First-principles data

[r2SCAN molecular dynamics] fluorinated monoclinic HfO2(-111) surface with 18.3 F atoms per nm², one impact of a neutral 5 eV F atom, incident along the normal, on a line that passes 1.14 Å from F 1.0 Å above the top and 1.30 Å from Hf 0.5 Å below the top, slab at 0 K, depths below the host's highest atom, negative above it (remark: the total energy wasn't well conserved; one trajectory, not a mean): lattice kinetic energy of the slab at time 58.3 fs = 2.74 eV, lattice kinetic energy of the slab at time 100.3 fs = 2.25 eV, lattice kinetic energy of the slab at time 139.3 fs = 2.26 eV, lattice kinetic energy of the slab at time 169.3 fs = 2.76 eV, lattice kinetic energy of the slab at time 211.3 fs = 2.67 eV
[r2SCAN molecular dynamics] bare W(110), one impact of a neutral 15 eV Ar atom, incident along the normal, aimed at a point 0.1 Å from the highest W atom, on a line that passes 0.10 Å from W at the top and 1.48 Å from W 2.1 Å below the top, slab at 0 K, depths below the host's highest atom, negative above it (remark: one trajectory, not a mean): lattice kinetic energy of the slab at time 51 fs = 5.93 eV, lattice kinetic energy of the slab at time 61.7 fs = 4.13 eV, lattice kinetic energy of the slab at time 72.2 fs = 2.75 eV, lattice kinetic energy of the slab at time 115.2 fs = 2.09 eV, lattice kinetic energy of the slab at time 157.2 fs = 2.68 eV
[r2SCAN molecular dynamics] clean Pt(111) surface, one impact of a neutral 14.3 eV Xe atom, incident at 45° from the normal, on a line that passes 0.97 Å from Pt at the top and 1.34 Å from Pt at the top, slab at 0 K, depths below the host's highest atom, negative above it (remark: one trajectory, not a mean): lattice kinetic energy of the slab at time 1.3 fs = 0.00 eV, lattice kinetic energy of the slab at time 16.5 fs = 0.00 eV, lattice kinetic energy of the slab at time 30.6 fs = 0.00 eV, lattice kinetic energy of the slab at time 44.7 fs = 0.00 eV, lattice kinetic energy of the slab at time 59 fs = 0.01 eV, lattice kinetic energy of the slab at time 73.8 fs = 0.10 eV
[r2SCAN molecular dynamics] rearranged form of amorphous SiO2 with F, one impact of a neutral 35 eV Ar atom, incident along the normal, on a line that passes 0.56 Å from F 1.4 Å below the top and 0.92 Å from Si 2.3 Å below the top, slab at 0 K, depths below the host's highest atom, negative above it (remark: the total energy wasn't well conserved; one trajectory, not a mean; a learned potential made the glass): lattice kinetic energy of the slab at time 37.8 fs = 14.98 eV, lattice kinetic energy of the slab at time 53.8 fs = 15.17 eV, lattice kinetic energy of the slab at time 122.9 fs = 9.80 eV, lattice kinetic energy of the slab at time 211.4 fs = 8.10 eV, lattice kinetic energy of the slab at time 327.9 fs = 6.03 eV, lattice kinetic energy of the slab at time 453.9 fs = 4.60 eV
[r2SCAN molecular dynamics] pristine Si(100) in the p(2×2) asymmetric-dimer structure, one impact of a neutral 5 eV H atom, incident along the normal, aimed at a point 0.1 Å from the highest Si atom, on a line that passes 0.10 Å from Si at the top and 1.82 Å from Si 1.4 Å below the top, slab at 0 K, depths below the host's highest atom, negative above it (remark: one trajectory, not a mean): lattice kinetic energy of the slab at time 10.5 fs = 1.03 eV, lattice kinetic energy of the slab at time 12.5 fs = 0.95 eV, lattice kinetic energy of the slab at time 14.7 fs = 0.91 eV, lattice kinetic energy of the slab at time 57.7 fs = 0.70 eV
[r2SCAN molecular dynamics] graphite(0001) surface, one impact of a neutral 14 eV Ar atom, incident at 45° from the normal, on a line that passes 2.00 Å from C at the top and 1.01 Å from C at the top, slab at 0 K, depths below the host's highest atom, negative above it (remark: one trajectory, not a mean): lattice kinetic energy of the slab at time 45.6 fs = 3.66 eV, lattice kinetic energy of the slab at time 57.7 fs = 3.13 eV, lattice kinetic energy of the slab at time 69.6 fs = 3.23 eV, lattice kinetic energy of the slab at time 81.5 fs = 3.70 eV, lattice kinetic energy of the slab at time 93.2 fs = 3.48 eV, lattice kinetic energy of the slab at time 105 fs = 3.29 eV
[r2SCAN molecular dynamics] single-layer MoS2, one impact of a neutral 5 eV H atom, incident along the normal, aimed at a point 0.1 Å from the highest Mo atom, on a line that passes 1.77 Å from S at the top and 1.80 Å from S at the top, slab at 0 K, depths below the host's highest atom, negative above it (remark: one trajectory, not a mean): lattice kinetic energy of the slab at time 65.2 fs = 0.11 eV
[r2SCAN molecular dynamics] rearranged form of amorphous Si3N4 with NH2 and NH, one impact of a neutral 25 eV Ar atom, incident along the normal, aimed at a point 0.1 Å from the middle of the widest gap between the top atoms, on a line that passes 1.87 Å from H 2.1 Å below the top and 0.54 Å from N 3.1 Å below the top, slab at 0 K, depths below the host's highest atom, negative above it (remark: the total energy wasn't well conserved; one trajectory, not a mean; a learned potential made the glass): lattice kinetic energy of the slab at time 1.2 fs = 0.00 eV, lattice kinetic energy of the slab at time 7.1 fs = 0.00 eV, lattice kinetic energy of the slab at time 13 fs = 0.01 eV, lattice kinetic energy of the slab at time 19.2 fs = 0.39 eV, lattice kinetic energy of the slab at time 24.8 fs = 3.93 eV, lattice kinetic energy of the slab at time 27.8 fs = 7.17 eV
[r2SCAN molecular dynamics] Mo(110), with half a layer of O in threefold hollows (2×1), one impact of a neutral 25 eV Ar atom, incident along the normal, on a line that passes 0.72 Å from O 1.1 Å above the top and 0.97 Å from Mo 0.1 Å below the top, slab at 0 K, depths below the host's highest atom, negative above it (remark: one trajectory, not a mean): lattice kinetic energy of the slab at time 311.5 fs = 5.99 eV